Crystal; Symmetry; Case; Method; Remark; VBM depth below vacuum [eV]
KMgSb; P4/nmm, No. 129; (100) facet, 14.5 Å film; GGA-PBE; -; 3.62
WSSe; -; neutral W-on-S antisite in a sheet, 36-atom cell; GGA-PBE; doubtful; 4.10
Pb2SeS; P4/mmm, No. 123; (110) facet, 6.1 Å film; DFT-LDA; -; 4.74
NaNbO3; -; (10-11)-cut slab, about 9 Å thick, with Se for the outermost O; GGA-PBE; -; 6.22
ilmenite-type MgSnO3; R-3, No. 148; (11-20) facet, 7.9 Å film; GGA-PBEsol; -; 6.81
CuH; P6_3mc, No. 186; (10-10) facet, 12.2 Å film; GGA-PBE; -; 4.40
SnSiO4; -; (010)-cut slab, about 9 Å thick ({100} on the underlying tetragonal axes), with Se for the outermost O; HSE06 hybrid DFT; -; 5.96
CdHgCl4; C2/m, No. 12; free-standing 2D crystal, 2 layers; DFT-LDA; -; 7.83
CdAs; Pbca, No. 61; (001) facet, 8.0 Å film; rev-vdW-DF2; -; 4.81
Sr2FeH6; Fm-3m; (111) surface, 17.2 Å film; GGA-PBEsol; doubtful; 2.40
orthorhombic V2O5; Pmmn, No. 59; (010) facet, 17.3 Å film; GGA-PBEsol; -; 6.59
In2AlAs3; Imm2, No. 44; (010) facet, 12.6 Å film; GGA-PBEsol; -; 4.98